Computed values

ZnO (P6_3mc), Zn vacancy at the threading edge (a-type) dislocation, Burgers vector 1/3⟨11-20⟩, line along [0001], glide plane (1-100), core structure: 8 ring, one defect per 10.4 Å of line by r2SCAN => distance of the lowest-energy site from the dislocation core centre, charge state -1 0.5 Å
W (Im-3m), Fe on W's site at the 1/2⟨111⟩ edge dislocation, Burgers vector 1/2⟨111⟩, line along ⟨112⟩, glide plane (110), one defect per 7.7 Å of line by PBEsol => lowest-energy site to core center distance 0.8 Å